Calculated properties

- a-Hf₀.₇₈La₀.₂₂O₀.₈₆₈N₀.₆₈₂: r2SCAN+rVV10 (remark: a learned potential made the glass) density (d) 8.893 g/cm^3, elastic modulus 131.108 GPa, avg. CN of cations 5.928, average distance between bonded atoms 2.230 Å, E_form -2.812 eV per atom
- amorphous Al3O3N, O vacancy: HSE06 (remark: this method failed its lab check in oxides; a learned potential made the glass) SD of the (+2/+1) level above E_V over sites 0.62 eV, SD of the (+1/0) level above E_V over sites 0.61 eV, SD of the (+2/0) level above E_V over sites 0.57 eV
- amorphous 80.2SiO₂·19.8La₂O₃: r2SCAN+rVV10 (remark: a learned potential made the glass) mass per unit volume 3.91 g/cm^3
- a-(ZrO₂)₀.₆₂(HfO₂)₀.₃₈: r2SCAN+rVV10 (remark: a learned potential made the glass) density (d) 6.997 g/cm^3, elastic modulus 140.708 GPa, avg. CN of cations 6.498, average distance between bonded atoms 2.120 Å, E_form -3.681 eV per atom